formula, symmetry, method, result
trigonal Pt2MgLaSi2, "P-3m1, No. 164", DFT (r2SCAN), magnitude of C_Q(Mg) 3.36 MHz; highest nuclear quadrupole resonance frequency of magnesium 1.01 MHz; electric field gradient (EFG) V_zz at silicon nuclei 3.29 ×10²¹ V/m²; silicon electric field gradient (EFG) asymmetry parameter 0.00
BaPd5Si3, Cmcm, DFT (r2SCAN), "unscreened intraband plasma energy 3.24 eV; minimum principal-axis bare plasma energy ħω_p,min 2.92 eV; lowest plasmon energy ħω_pl 15.09 eV; −ε_1/ε_2 at 633 nm 0.23; total solar absorptance of an opaque surface 42 %; light transmittance τ_v of a 10 nm layer 30 %"
tetragonal GaZn2LiSe4, "I-42m, No. 121", DFT (r2SCAN), bulk modulus 52 GPa
CsAcPdO3, C2/m, DFT (r2SCAN), electron effective mass for density of states calculations 1.4 m_e; effective conduction band density of states (300 K) 4.3e+19 cm⁻³; gap to the next-higher conduction band 0.10 eV; effective mass of a hole (m*_h) 3.0 m_e; hole density-of-states effective mass 5.5 m_e; effective density of states in the valence band at 300 K 3.2e+20 cm⁻³